## the aqueous equilibrium [Ni(H2O)6]²⁺ + SO3²⁻ ⇌ [Ni(SO3)(H2O)5] + H2O, ligand, in any protonation state: sulfite
r²SCAN-D4/SMD//B3LYP-D4 with 12 explicit outer waters results
remark: the same calculation in ωB97M-V/SMD missed its lab check; the method's mean absolute error on like measurements is 1.9 log units
binding constant expressed as log10 K at 25 °C: 7.6

## [Ce(H2O)8]³⁺(aq) + NO3⁻(aq) ⇌ [Ce(NO3)(H2O)7]²⁺(aq) + H2O, ligand, in any protonation state: nitrate
PBE0-D3(BJ)/SMD//B3LYP-D4 with 12 explicit outer waters results
remark: the same calculation in ωB97M-V/SMD missed its lab check; the method's mean absolute error on like measurements is 2.2 log units
binding constant expressed as log10 K at 25 °C: -0.7

## reaction [Zn(H2O)6]²⁺ + H2PO4⁻ ⇌ [Zn(H2PO4)(H2O)5]⁺ + H2O in aqueous solution, ligand, in any protonation state: phosphate
DLPNO-CCSD(T)/CBS//B3LYP-D4 plus ωB97M-V/SMD solvation with no outer waters results
remark: the same calculation in ωB97M-V/SMD missed its lab check; the method's mean absolute error on like measurements is 9.5 log units
binding constant expressed as log10 K at 25 °C: 5.2

## reaction [Cu(NH3)3(H2O)2]²⁺ + NH3 ⇌ [Cu(NH3)4(H2O)2]²⁺ in aqueous solution
LC-ωPBE-D3(BJ)/SMD//B3LYP-D4 with no outer waters results
remark: the same calculation in ωB97M-V/SMD missed its lab check; the method's mean absolute error on like measurements is 8.8 log units
binding constant expressed as log10 K at 25 °C: 5.0

## reaction of [Cr(H2O)6]³⁺ with C3H4N2 in water to yield [Cr(C3H4N2)(H2O)5]³⁺ and H2O, ligand, in any protonation state: pyrazole
ωB97M-V/SMD//B3LYP-D4 with no outer waters results
remark: this method missed its lab check; the method's mean absolute error on like measurements is 8.1 log units
binding constant expressed as log10 K at 25 °C: 4.0
standard Gibbs free energy of reaction at 25 °C: -22.8 kJ/mol

## the aqueous equilibrium [Zn(H2O)6]²⁺ + C3H6NO2⁻ ⇌ [Zn(C3H6NO2)(H2O)4]⁺ + 2 H2O, ligand, in any protonation state: β-alaninate
r²SCAN-D4/SMD//B3LYP-D4 with no outer waters results
remark: the same calculation in ωB97M-V/SMD missed its lab check; the method's mean absolute error on like measurements is 8.8 log units
binding constant expressed as log10 K at 25 °C: 12.5

## the aqueous equilibrium [Au(H2O)2]⁺ + C2O4²⁻ ⇌ [Au(C2O4)(H2O)]⁻ + H2O, ligand, in any protonation state: oxalate
LC-ωPBE-D3(BJ)/SMD//B3LYP-D4 with no outer waters results
remark: the same calculation in ωB97M-V/SMD missed its lab check; the method's mean absolute error on like measurements is 8.8 log units
binding constant expressed as log10 K at 25 °C: 9.7

## the aqueous equilibrium [Co(NH3)2(H2O)4]²⁺ + NH3 ⇌ [Co(NH3)3(H2O)3]²⁺ + H2O
ωB97M-V/C-PCM//B3LYP-D4 with no outer waters results
remark: the same calculation in ωB97M-V/SMD missed its lab check
binding constant expressed as log10 K at 25 °C: 3.8

## [Ni(C2H8N2)(H2O)4]²⁺ + C2H8N2 = [Ni(C2H8N2)2(H2O)2]²⁺ + 2 H2O (aqueous), ligand, in any protonation state: ethylenediamine
PBE0-D3(BJ)/SMD//B3LYP-D4 with no outer waters results
remark: the same calculation in ωB97M-V/SMD missed its lab check; the method's mean absolute error on like measurements is 8.8 log units
binding constant expressed as log10 K at 25 °C: 12.6

## Cl⁻ coordination to aqueous [Pt(H2O)4]²⁺ forming [PtCl(H2O)3]⁺ and releasing H2O
LC-ωPBE-D3(BJ)/SMD//B3LYP-D4 with no outer waters results
remark: the same calculation in ωB97M-V/SMD missed its lab check; the method's mean absolute error on like measurements is 8.8 log units
binding constant expressed as log10 K at 25 °C: 17.5

## [Cu(H2O)4]⁺(aq) + CH4N2O(aq) ⇌ [Cu(CH4N2O)(H2O)2]⁺(aq) + 2 H2O, ligand, in any protonation state: urea
ωB97M-V/SMD//B3LYP-D4 with 12 explicit outer waters results
remark: this method missed its lab check; the method's mean absolute error on like measurements is 1.8 log units
binding constant expressed as log10 K at 25 °C: 0.4
standard Gibbs free energy of reaction at 25 °C: -2.2 kJ/mol

## [SnCl(H2O)5]³⁺(aq) + Cl⁻(aq) ⇌ [SnCl2(H2O)4]²⁺(aq) + H2O
ωB97M-V/SMD//B3LYP-D4 with 12 explicit outer waters plus a DLPNO-CCSD(T) correction found without them results
remark: the same calculation in ωB97M-V/SMD missed its lab check; the method's mean absolute error on like measurements is 2.3 log units
binding constant expressed as log10 K at 25 °C: 6.2

## [Au(H2O)4]³⁺(aq) + NO3⁻(aq) ⇌ [Au(NO3)(H2O)3]²⁺(aq) + H2O, ligand, in any protonation state: nitrate
ωB97M-V/SMD//B3LYP-D4 with no outer waters results
remark: this method missed its lab check; the method's mean absolute error on like measurements is 8.1 log units
binding constant expressed as log10 K at 25 °C: 10.5
standard Gibbs free energy of reaction at 25 °C: -60.0 kJ/mol

## the aqueous equilibrium [Cu(H2O)4]⁺ + C3H6NO3⁻ ⇌ [Cu(C3H6NO3)(H2O)2] + 2 H2O, ligand, in any protonation state: L-serinate
PBE0-D3(BJ)/SMD//B3LYP-D4 with 12 explicit outer waters results
remark: the same calculation in ωB97M-V/SMD missed its lab check; the method's mean absolute error on like measurements is 2.2 log units
binding constant expressed as log10 K at 25 °C: 6.6

## reaction of [Fe(H2O)6]³⁺ with C2H4N4 in water to yield [Fe(C2H5N4)(OH)(H2O)4]³⁺ and H2O, ligand, in any protonation state: 3-amino-1,2,4-triazole
ωB97M-V/SMD//B3LYP-D4 with no outer waters results
remark: this method missed its lab check; the method's mean absolute error on like measurements is 8.1 log units
binding constant expressed as log10 K at 25 °C: 5.2
standard Gibbs free energy of reaction at 25 °C: -29.5 kJ/mol

## complexation equilibrium [TiCl5(H2O)]⁻(aq) + Cl⁻(aq) ⇌ [TiCl6]²⁻(aq) + H2O
LC-ωPBE-D3(BJ)/SMD//B3LYP-D4 with no outer waters results
remark: the same calculation in ωB97M-V/SMD missed its lab check; the method's mean absolute error on like measurements is 8.8 log units
binding constant expressed as log10 K at 25 °C: 2.3